Computed values

compound, symmetry, system, theory, minimum surface energy over (111) terminations at the highest allowed antimony chemical potential [J/m2], Φ_(111) for the lowest-energy termination at the Sb-rich limit [eV]
HfSbTc2, "Fm-3m, no. 225", "face: (1 1 1), rich: Sb", r2SCAN+rVV10, 0.85, 4.79